Crystal  Space group  System  Theory  Median mean free path of heat carriers [nm]  v_median of heat-carrying phonons [km s⁻¹]  Thermal-conductivity-weighted median phonon lifetime [ps]
SmPS₄  I4₁/acd, #142  at 600 kelvin  DFT-r2SCAN  34  2.4  12
CaSnS₂F  P4/nmm, #129  at 300 kelvin  r2SCAN+rVV10  10  2.6  3.6
Cu₂ZnSiSe₂S₂  Fmm2, #42  at 600 kelvin  DFT-r2SCAN  55  2.5  18
CsLuS2  R-3m  at 600 K  r2SCAN+rVV10  13  2.0  6.0
Cu2InCrO4  P-3m1  at 300 K  r2SCAN+U  200  3.3  57
double perovskite Sr₂InNbO₆  P2₁/c, #14  at 300 kelvin  DFT-r2SCAN  23  3.0  6.7
AgZnInSe₃  Cm, #8  at 300 kelvin  r2SCAN+rVV10  15  1.6  9.4
CsTmSiS₄  P2₁2₁2₁, #19  at 300 kelvin  r2SCAN+rVV10  12  1.5  8.2
tetragonal LaVO₄  -  at 300 kelvin  DFT-r2SCAN  37  3.4  10
TiRuIrGa  F4̄3m, #216  at 300 kelvin  DFT-r2SCAN  44  2.7  16
CrP₂Se₆  R3, #146  at 300 kelvin  r2SCAN+rVV10  45  1.9  19
Sn4TeS3  Pm  at 300 K  r2SCAN+rVV10  8.5  1.4  6.4
LiSmO2  P21/c  at 300 K  DFT-r2SCAN  23  3.2  6.1
LiSrAs  Pnma, #62  at 600 kelvin  DFT-r2SCAN  7.7  2.4  3.2
CaBi2O6  P-31m  at 300 K  DFT-r2SCAN  36  2.3  14
Hg₂CdS₃  Cmc2₁, #36  at 300 kelvin  r2SCAN+rVV10  4.9  1.3  3.5
ZnInGeAs₃  Cm, #8  at 600 kelvin  r2SCAN+rVV10  83  2.4  32
wolframite InNbO₄  -  at 600 kelvin  DFT-r2SCAN  15  3.0  4.5
Rb₂GeF₆  P3̄m1, #164  at 300 kelvin  DFT-r2SCAN  4.9  1.7  3.1
Ca4TaN4  P-1  at 300 K  DFT-r2SCAN  39  3.4  12
MgCd₂O₃  P3̄m1, #164  at 300 kelvin  DFT-r2SCAN  17  2.7  7.2
ZnAlON  Pca21  at 300 K  DFT-r2SCAN  39  3.2  15
AgAl5Se8  P-42m  at 600 K  r2SCAN+rVV10  8.3  1.7  4.6
Hf₃O₃N₂  Cmcm, #63  at 300 kelvin  DFT-r2SCAN  100  2.8  30